crystal, space group, case, functional, remark, result
"bare, unpassivated (10-10) AlN", -, "C atom (bonded to 2 C and N) of intact adsorbed aniline, areal coverage of 1.08 per square nanometer", r2SCAN ΔSCF on r2SCAN+rVV10 geometries, not checked against measurements, initial-state part of the C 1s shift (relative to C bonded to N and 2 C in gaseous aniline) 1.75 eV
bare Ru(0001) surface, -, "surface Ru atom (bonded to 9 Ru, and to 2 C of the adsorbate; level with the adsorbate-free surface's top heavy atom; one of 2 alike) beside intact adsorbed MgCp2, areal coverage of 0.99 per square nanometer", r2SCAN+rVV10, "partly dissociated, with a bond stretched by over 18%", shortest bond length Ru-Ru 2.61 Å; longest bond length Ru-Ru 2.76 Å; shortest bond length Ru-C (to the adsorbate) 2.37 Å; longest bond length Ru-C (to the adsorbate) 2.55 Å
amorphous Ta2O5 with 4.7×10¹⁴ OH/cm², -, "reaction Ru(tmm)(CO)3 → Ru(tmm)(CO)2* + CO (Ru(tmm)(CO)3 = tricarbonyl(trimethylenemethane)ruthenium) at a full inhibitor layer of trimethoxy(propyl)silane (bound by Si(nPr)(OMe)3 + H* → SiC5H13O2* + CH4O; 1.6 per nm²), less one molecule per cell,, lateral cell area: 1.27 nm²", optB88-vdW//r2SCAN+rVV10, not checked against measurements; one patch of a glass that a learned potential made; the slab has a lower form, reaction energy (from the separated reactants to the adsorbed products) 0.39 eV; reaction energy (from the separated reactants to the separated products) 0.66 eV
V_O in low-density a-InGaZnO4 (5.53 g/cm³), -, "168-atom cell, configuration 5, Fermi energy at the conduction band edge, ½O2 reference", DD-PBE0, a learned potential made the glass; not checked against measurements; corrected for the glass's own relaxation, formation energy at the most stable site (charge +2) 3.59 eV
Os, P63/mmc, "free-standing 0.63 nm diameter [2-1-10] nanowire, 6 atoms per repeat", DFT-r2SCAN, -, share of the bulk's bonds lost in the ideal cut (bonds of up to 3.21 Å) 39 %; share of undercoordinated atoms in the ideal cut 100 %
O loss from MoO2Cl2* to give MoOCl2* and O* on the Si-terminated (112) facet of tetragonal-phase MoSi2 already covered by 7.3 O adatoms per nm², -, simulation cell of 1.24 nm² in the surface plane, harmonic transition-state theory on RPBE//rev-vdW-DF2, "the surface itself rearranges; an adsorbed state may be short-lived; it may split as it lands; the layer has a lower arrangement that the search missed; may include a further rebuilding of the surface; only an estimate, as no saddle converged; may be too fast, as any rise to the separated fragments isn't counted", log10 of the forward rate constant in s⁻¹ (200 °C) 9.9; log10 of the forward rate constant in s⁻¹ (300 °C) 10.4; log10 of the forward rate constant in s⁻¹ (400 °C) 10.7
the 180° domain wall on (21-30) in wurtzite CuI, -, "an IDB* with a kink every 2½ cells, whose step moves those kinks", LDA on r2SCAN+rVV10 geometries, not checked against measurements; a lower form on the path isn't counted, wall energy 19.1 mJ/m²; barrier for the whole wall to move one step 54.9 mJ/m²
ordered Ge0.25Si0.75, #115, "Na-on-Si substitution (Na_Si), ordered alloy, host site 2g (neighbors: 2 × Si, 2 × Ge, ⟨d⟩ = 2.38 Å)", DD-RSH-CAM, this method missed its lab check, highest stable charge 1 e; lowest stable charge -1 e
the gas-phase dissociative electron attachment e⁻ + Rh(NMe2) → Rh⁻ + NMe2, -, -, r2SCAN-D4//ωB97X-D3(BJ), not checked against measurements; an atom's spin-orbit lowering may be too small, thermochemical threshold energy at 0 K 1.24 eV
ordered Sc0.125Al0.875N, #8, "Re-on-Sc substitution (Re_Sc), alloy with an ordered atomic arrangement", DFT-r2SCAN, -, "distance from the Re atom to its nearest neighbour, N (charge +4) 1.83 Å; displacement of the Re atom from the lattice site (charge +4) 0.02 Å; distance from the Re atom to its nearest neighbour, N (charge +3) 1.86 Å; displacement of the Re atom from the lattice site (charge +3) 0.02 Å; distance from the Re atom to its nearest neighbour, N (charge +1) 1.91 Å; displacement of the Re atom from the lattice site (charge +1) 0.23 Å"
gas-phase protolysis Ir(acac)(cod) + HCl → Ir(cod)Cl + Hacac, -, "Hacac: acetylacetone (enol), acac: acetylacetonate, cod: 1,5-cyclooctadiene", PBE0-D3(BJ)//ωB97X-D3(BJ), the same calculation in ωB97M-V missed its lab check on activation energies; the saddle lies below the separated products, "activation enthalpy at 298 K (from separated reactants, singlet path) 26.9 kJ/mol"
polar orthorhombic (Pca21) ZrO2 with Ca on 6.25% of the cation sites and W on 6.25% of the cation sites, -, "zero stress, one Zr28Ca2W2O64 special quasirandom structure (SQS)", DFT-HSE06, -, mean static permittivity (at fixed strain) 27.1; static permittivity along the long axis a (at fixed strain) 21.8; static permittivity along b (at fixed strain) 29.4; static permittivity along the polar axis c (at fixed strain) 30.2
Pmn21-HfO2 (polar orthorhombic) as a freestanding (100) slab 3 cation layers thick, -, "indices based on a 3.4 × 5.1 × 3.8 Å unit cell, bare surfaces", HSE06 on r2SCAN+rVV10 geometries, not checked against measurements; it may have no barrier to the lower form; only metastable; the k-mesh can miss a band edge, ionisation energy (mean of both faces) 5.86 eV; electron affinity (mean of both faces) 1.96 eV; calculated band gap (counting any surface states) 3.90 eV
"AlEt3 adsorbed on dried amorphous SiO2, with strained, exposed Si and 1.4 free OH per nm²", -, "coverage 0.69 per nm², reacted: split into AlC4H10 (on O) and C2H5 (on Si), 1 Al-C bond opened", RPBE-D3//r2SCAN+rVV10, "the same calculation in r2SCAN+rVV10 missed its lab check; one small patch, and a learned potential made the glass; counts from the monomer, though the vapour can be largely dimers; the surface is metastable, as it has a lower form; other products may be lower", reactive adsorption energy from the gas (negative if exothermic) -3.70 eV
wurtzite GaN doped with 8.33% B on the cation sites, -, "film orientation (0001), -1% biaxial strain, Ga44B4N48 simulation cell, one quasi-random structure", DFT-PBEsol, not checked against measurements, lattice constant a 3.098 Å; lattice constant c 5.127 Å
gaseous AsH2AsH, -, -, ωB97M-V//ωB97X-D3(BJ), not checked against measurements, adiabatic ionization energy 8.20 eV